Simulation summary

Q: What does r2SCAN meta-GGA give for an extra He atom in amorphous WN (in one cell, at the most stable site, with nearby atoms N 2.33, N 2.40, N 2.44, W 2.45, N 2.48, N 2.60, N 2.63, N 2.64, W 2.93, W 2.98, W 3.07, W 3.07, W 3.12 Å away) (remark: a learned potential made the glass)?
A: The Bader charge on He is -0.04 e, the approximate partial volume of He is 1.3 Å3 and the greatest distance moved by a host atom (one of the nitrogen atoms) is 0.06 Å.